[r2SCAN+D3(BJ)] monoclinic MoSSe2TeTi (Pm, monoclinic), 2 + 2 superlattice: V/N = 21.8 Å³ per atom
[DFT (PBEsol)] B2 LiMg (Pm-3m): formation energy = -0.06 eV/atom
[PBE+D3(BJ)] MoSeTe, 2D form, two layers, turned 180°, Se over Mo: adhesion energy between the two layers = 0.573 J/m2
[MACE-MPA-0 (machine-learned potential)] trigonal CoCu3Ni2 (P3m1, trigonal): formation energy = 0.03 eV/atom
[DFT (PBE)] monoclinic FeMnO8S2 (C2/m, monoclinic), 1 + 1 superlattice: V/N = 12.3 Å³ per atom
[DFT (PBEsol)] Pt3Sb (I4/mmm): density of electronic states g(E) within roughly 0.4 eV on either side of the Fermi level = 0.329 states/eV per atom
[DFT-LDA] InGaSeTe, sheet (remark: doubtful): ionization potential (IP) = 5.89 eV
[DFT-LDA] trigonal SSe2TeZn4 (P3m1, trigonal), 2 + 2 superlattice: V/N = 21.9 Å³ per atom
[PET-OMAD-S (machine-learned potential)] trigonal CHfMoN (P-3m1, trigonal), 2 + 2 superlattice: formation energy = -0.60 eV/atom
[optB86b-vdW] orthorhombic Co3Fe (Pmm2, orthorhombic): density of electronic states g(E) within roughly 0.4 eV on either side of the Fermi level = 1.275 states/eV per atom, spin polarization near the Fermi level = -45.78 %, highest spin magnetic moment among all atomic sites = 2.426 μ_B
[DFT-LDA] CrIP, 2D form, two layers, turned 180°, P over Cr: total magnetic moment per atom = 0.64 μB per atom
[EAM (force field)] orthorhombic AuPt (Cmme, orthorhombic), 2 + 2 superlattice: V/N = 16.4 Å³ per atom
[DFT (PBEsol)] tetragonal HfO6Pb2Zr (P4mm, tetragonal), 1 + 1 superlattice: V/N = 14.2 Å³ per atom
[PET-OMat-S (machine-learned potential)] CdZnSSe (R3m): formation energy = -0.64 eV/atom
[DFT (PBEsol)] rhombohedral CrNi2Sb2Ti (R3m, rhombohedral): density of electronic states g(E) within roughly 0.4 eV on either side of the Fermi level = 0.638 states/eV per atom, spin polarization near the Fermi level = 64.72 %, highest spin magnetic moment among all atomic sites = 3.295 μ_B
[PET-MAD-S 1.6 (machine-learned potential)] PbSnSTe (P4/mmm): bulk modulus = 46 GPa